Calculations on the insertion channel of the gas-phase SiHCl + SiCl(CH3)3 reaction leading to CH3SiHClSiCl(CH3)CH3 with ωB97X-D3(BJ) yield a ΔSr(T = 298 K, P = 1 bar) of -152.7 J/(mol K) and a ZPE correction to ΔH_rxn of 10.1 kJ mol⁻¹.
With r²SCAN, we obtain for an O atom (bonded to 1 In and 2 Ga; 2.99 Å from the defect) at an O vacancy holding one H (charge +1; as H on metal; the missing O was bonded to 1 In and 2 Ga; nearest metals Ga at 1.7 Å, In at 2.0 Å, Ga at 2.6 Å, Ga at 3.3 Å and In at 3.4 Å) in amorphous In-Ga oxide (In:Ga = 1:2) (remark: not checked against measurements; a learned potential made the glass; without the cell's charged background, about 0.2 eV higher per unit of positive charge; with the core hole its sign may differ) an O 1s BE shift (initial state only) vs. mean O BE of the defect-free film of 0.50 eV and an initial-state O 1s core-level binding energy shift relative to the same atom in the defect-free structure of -0.03 eV.
With DD-PBE0 on HSE06 geometries, we obtain for a complex of hafnium-site aluminum and hafnium-site scandium (Al(Hf)–Sc(Hf)) in ordered Hf0.5Zr0.5O2 [Pc, #7] (polar orthorhombic phase, Hf and Zr in alternate (001) planes, charge -1, spin 1/2, about C1 symmetry, nucleus: Al with 6 O at 1.91 to 2.01 Å, part of the defect, 1.91 Å from the atom with the most spin) (remark: this charge is never the stable one; the isotropic part lacks core polarization) a ²⁷Al Fermi contact coupling A_iso of -29.2 MHz and a ²⁷Al anisotropic hyperfine constant b (A∥ = a + 2b) of 1.06 MHz.
Calculations on Ge dangling bond with two Ge and one O back bonds near the Ge(001)/GeO2 interface (0.9 Å into the Ge from interface 1, total charge 0, reaction: Ge-F + H2O → Ge-OH + HF) with HISS (remark: one path at one site in one model; more than one step, with one saddle converged; not checked against measurements) yield a transition-state energy relative to the isolated neutral passivated site and gas-phase H2O of 0.92 eV.